Calculated properties

compound  space group  system  theory  remark  result
ScNiGa5  P4/mmm  (112) surface  r²SCAN  on (112), C next to Ga, O to Ga and Sc  barrier to splitting adsorbed CO2 in r2SCAN 0.42 eV; transition-state energy for splitting CO2 in r2SCAN 0.14 eV
Sm4RhCu3  Pmm2  (001) surface  r²SCAN  on the first side of (001), nearest to Cu and Sm  barrier to splitting adsorbed CO2 in r2SCAN 0.69 eV
CaCu4Sn2  I4/mcm  (310) surface  r²SCAN  on (310), C next to Cu, O to Ca  barrier to splitting adsorbed CO2 in r2SCAN 0.92 eV; transition-state energy for splitting CO2 in r2SCAN -0.90 eV
Mg2Cu3Si  P63/mmc  (10-12) surface  r²SCAN  on (10−12), C next to Cu, O to Mg  barrier to splitting adsorbed CO2 in r2SCAN 1.05 eV; transition-state energy for splitting CO2 in r2SCAN -0.05 eV
(1 0 1)-oriented tetragonal tungsten disilicide surface  -  -  r²SCAN  on (101), C next to W, O to Si  barrier to splitting adsorbed CO2 in r2SCAN 0.74 eV; energy of CO2's fragments side by side in r2SCAN -0.22 eV
B2 RhGa  Pm-3m  (110) surface  r²SCAN  on (110), C next to Rh, O to Ga and Rh  barrier to splitting adsorbed CO2 in r2SCAN 1.02 eV; barrier to splitting gaseous CO2 in r2SCAN 0.926 eV; energy of CO2's fragments side by side in r2SCAN -0.21 eV; transition-state energy for splitting CO2 in r2SCAN 0.93 eV
(1 0 0)-oriented SrRh4As12 surface  Im-3  -  r²SCAN  on the SrAs4 side of (100), next to As and Sr  barrier to splitting adsorbed CO2 in r2SCAN 1.65 eV; barrier to splitting gaseous CO2 in r2SCAN 1.234 eV; transition-state energy for splitting CO2 in r2SCAN 1.23 eV
(0 4 1)-oriented Fe2CoPt5 surface  Pbam  -  r²SCAN  on (041), C next to Pt, O to Co and Fe  barrier to splitting adsorbed CO2 in r2SCAN 0.34 eV
PdCu3Au4  P4/mmm  (104) surface  r²SCAN  on (104), nearest to Au and Cu  barrier to splitting adsorbed CO2 in r2SCAN 1.87 eV; barrier to splitting gaseous CO2 in r2SCAN 1.735 eV; energy of CO2's fragments side by side in r2SCAN 1.59 eV; transition-state energy for splitting CO2 in r2SCAN 1.73 eV
(10-10)-oriented Ti2GaN MAX phase surface  -  -  r²SCAN  on (10−10), C next to Ga, O to Ti  barrier to splitting adsorbed CO2 in r2SCAN 0.92 eV
TaSiAs  P4/nmm  (001) surface  r²SCAN  on (001), C next to Ta, O to As  barrier to splitting adsorbed CO2 in r2SCAN 2.36 eV; barrier to splitting gaseous CO2 in r2SCAN 2.256 eV; transition-state energy for splitting CO2 in r2SCAN 2.26 eV
(0 0 1)-oriented epsilon-Cu3Sn surface  Pmmn  -  r²SCAN  on (001), nearest to Cu  barrier to splitting adsorbed CO2 in r2SCAN 1.44 eV; barrier to splitting gaseous CO2 in r2SCAN 1.355 eV; energy of CO2's fragments side by side in r2SCAN 1.12 eV; transition-state energy for splitting CO2 in r2SCAN 1.35 eV
Eu3Ti2O5  Immm  (001) surface  r²SCAN  on (001), C next to Eu, O to Eu and Ti  barrier to splitting adsorbed CO2 in r2SCAN 0.06 eV; energy of CO2's fragments side by side in r2SCAN -1.99 eV; transition-state energy for splitting CO2 in r2SCAN -1.52 eV
(1 1 1)-oriented Ba3Ge5 surface  Cmcm  -  r²SCAN  on (111), C next to Ba, O to Ba and Ge  barrier to splitting adsorbed CO2 in r2SCAN 1.38 eV; transition-state energy for splitting CO2 in r2SCAN -0.49 eV; energy of CO2's fragments side by side in r2SCAN -0.80 eV
(0 0 1)-oriented LaCu2Sn2 surface  P4/nmm  -  r²SCAN  on the La side of (001), next to La  barrier to splitting adsorbed CO2 in r2SCAN 0.75 eV; energy of CO2's fragments side by side in r2SCAN -1.06 eV